First-principles data

Crystal & Space group & System & Method & Calculated band gap [eV] & experiment \\
\hline
Ni$_{2}$Pd$_{2}$Au$_{3}$In$_{2}$ & P1 & P1 order & r²SCAN & 0.00 & - \\
Pb$_{3}$O$_{4}$ & Pbam & +0.5% biaxial strain in the (001) plane & HSE06 & 2.06 & unstrained Pb3O4 (red lead, P42/mbc): band gap 2.14 eV \\